DFT results

formula	symmetry	functional	magnetisation [T]
Cs2LiPuI5	Cmc2_1, no. 36	r²SCAN+U	0.17